Simulation summary

According to r²SCAN+rVV10, BaAgI3 (space group C2/m) has a hole effective mass along [010] of 0.40 m0, a hole mass m_h at 20 degrees from [101] of 1.7 m0 and a hole mass m_h at 33 degrees from [10−1] of 2.8 m0.
According to r²SCAN, Mg4RuPtSi2 (space group P-6m2) has an average Bader volume per Mg atom of 6.4 Å^3, an average Bader volume per Ru atom of 35.4 Å^3, an average Bader volume per Pt atom of 35.2 Å^3 and an average Bader volume per Si atom of 19.5 Å^3.
According to r²SCAN+rVV10, In2GaPuBr6 (space group R3) has a m_n* parallel to the (001) plane of 26 m0 and an electron mass parallel to the c-axis of 22 m0.
According to r²SCAN+rVV10, SrPuBr6 (space group R-3) has a closest Pu–Br contact distance of 2.76 angstrom and a closest Sr–Br contact distance of 3.05 angstrom.